DFT results

Crystal, Case, Functional, Remark, "Lowest zone-center optical phonon (44-atom cell, no LO-TO splitting) [cm-1]", "Highest zone-center optical phonon (44-atom cell, no LO-TO splitting) [cm-1]"
Ruddlesden-Popper Sr5Ti4O13 with 2 Sn for Ti in 2 formula units, "lowest arrangement found, stress-free, space group Cc", PBEsol, not checked against measurements, 44, 801